First-principles data

| Compound | Symmetry | System | Method | Remark | Result |
|---|---|---|---|---|---|
| FeCoPd6 | P4/mmm | - | MS-PBEl | - | DOS within ~0.2 eV of EF 0.760 states/eV per atom; spin polarization around the Fermi energy -32.96 %; highest spin magnetic moment among all atomic sites 3.410 μ_B |
| orthorhombic rubidium uranate (Rb2UO4) | Cmmm, no. 65 | - | MS-PBEl | - | V/N 24.7 Å³/atom |
| ZrTaGaC | P3m1 | - | MACE-MPA-0 (machine-learned potential) | - | Voigt–Reuss–Hill shear modulus 84.00 GPa; Hill-averaged Young's modulus 212.2 GPa; elastic stiffness constant C11 266.4 GPa; elastic stiffness constant C12 99.96 GPa; elastic stiffness constant C13 100.1 GPa; elastic stiffness constant C33 216.6 GPa |
| tetragonal NbW4Co5 | P4/mmm, no. 123 | - | BLYP | - | DOS within ~0.2 eV of EF 1.369 states/eV per atom |
| Pb5SnSe6 | P-3m1 | +3% biaxial strain in the (11-20) plane | mTASK | - | computed Eg^dir 1.255 eV |
| monoclinic ordered Sn0.5Ge0.5S0.5Te0.5 | Pm, no. 6 | +1.5% [010] uniaxial strain | TM | - | directionally averaged hole effective mass (harmonic mean) 0.257 m0 |
| hexagonal ferrous sulfide (FeS) | P-6m2, no. 187 | with the lattice vectors of TiS | DFT-PBEsol | - | average nearest-neighbor distance 2.449 angstrom; ⟨dNN⟩ (Fe site, 6-fold coordination) 2.449 angstrom |
| CsCl-type YSb | Pm-3m | - | HSEsol | doubtful | mean Fermi speed 4.805 10⁵ m/s |